Computed values

Formula; Symmetry; Method; Remark; Result
VO2(B); -; r2SCAN; -; "magnetisation 0.34 T; size of the spin polarisation at Fermi level 100 %; lead of parallel spins over the best other order 10 meV per magnetic atom"
VO; Pmmn; r2SCAN+U; -; "magnetisation 0.00 T; lead of parallel spins over the best other order -329.4 meV per magnetic atom"
CuNi4O5; C2/m; r2SCAN+U; -; "magnetisation 0.00 T; lead of parallel spins over the best other order -106 meV per magnetic atom"
ordered W0.5Mo0.5O2; Cmmm; r2SCAN+U; -; "magnetisation 0.00 T; lead of parallel spins over the best other order -9 meV per magnetic atom"
Sr3Eu3Mg2Si4O16; P2/c; r2SCAN; the magnetic order is undecided; magnetisation 0.68 T
MgMnF6; R-3; r2SCAN+U; the magnetic order is undecided; "magnetisation 0.37 T; lead of parallel spins over the best other order 0.0 meV per magnetic atom"
Fe4O5; P21; r2SCAN+U; -; "magnetisation 0.00 T; lead of parallel spins over the best other order -90 meV per magnetic atom"
Sr2Ir3O8; C2/m; r2SCAN; -; magnetisation 0.00 T